Simulation summary

Cu (space group Fm-3m), cleavage through a sheet of Ni on Cu sites in the (111) plane, 4.52 Ni per nm² or 1 per 4 primitive cells of the plane, neutral cell, cut between atomic planes 2.06 Å apart / r²SCAN / rigid separation energy (rigidly separated, far apart): 3.347 J/m²
a free-standing (001) film of 3 cation layers cut from polar orthorhombic (Pca21) HfO2, polar axis c, bare / HSE06 on r2SCAN+rVV10 geometries (remark: not checked against measurements; it may have no barrier to the lower form; only metastable; the k-mesh can miss a band edge) / electron affinity (from the bulk band edge, polarization's positive face): 0.84 eV / electron affinity (from the bulk band edge, polarization's negative face): 3.64 eV
Co diffusion along the Σ5(210)[001] symmetric tilt GB in bcc Nb / r²SCAN (remark: this method missed its lab check) / migration barrier of the pair of substitutional Co and a vacancy on Nb sites (along [001]): 1.68 eV / migration barrier of the pair of substitutional Co and a vacancy on Nb sites (along [1-20]): 2.09 eV / migration barrier of the Co interstitial or interstitialcy (along [001]): 1.22 eV
H2O adsorbed on bare α-Al2O3(1-102), coverage 0.82 per nm², intact / RPBE-D3//r2SCAN+rVV10 / adsorption energy (negative if bound): -1.36 eV
amorphous In-Ga oxide (In:Ga = 1:2), O atom (bonded to 1 In and 3 Ga; 3.27 Å from the defect) at an O vacancy (charge +2; the missing O was bonded to 1 In and 2 Ga; nearest metals Ga at 1.7 Å, Ga at 1.9 Å, In at 2.2 Å, In at 3.2 Å and Ga at 3.5 Å) / r²SCAN (remark: not checked against measurements; a learned potential made the glass; without the cell's charged background, about 0.2 eV higher per unit of positive charge; with the core hole its sign may differ) / initial-state O 1s binding-energy shift (relative to its element's mean in the defect-free film): 0.14 eV / initial-state O 1s binding-energy shift (relative to the same atom without the defect): 0.12 eV
Ca and Hf co-doped wurtzite AlN (16.7% and 16.7% of cation sites, respectively), (0001) film, equibiaxial strain +1%, one SQS realization, cell contents Al32Ca8Hf8N48 / r²SCAN (remark: the same calculation in r2SCAN+rVV10 missed its lab check) / electromechanical coupling kt²: 12.3 %
layer of adsorbed SiH on Ni/Si-terminated NiSi(010) (lattice parameters b < a < c), surface cell area 1.16 nm² / RPBE//rev-vdW-DF2 (remark: not checked against measurements; a forced packing, past saturation) / mean formation energy per adsorbate (14.7 per nm², against SiH4(g) and H2(g)): 0.17 eV
monoclinic zirconia, vacant O site paired with Al replacing Zr, ground-state structure at each charge state q / DD-r2SCAN (remark: the supercell may bias an open shell's anisotropy; a doubtful electronic state; not checked against measurements) / lowest principal value of the elastic dipole (positive if it expands the crystal) (charge 0): -11.3 eV / middle principal value of the elastic dipole (positive if it expands the crystal) (charge 0): -5.4 eV / highest principal value of the elastic dipole (positive if it expands the crystal) (charge 0): 1.1 eV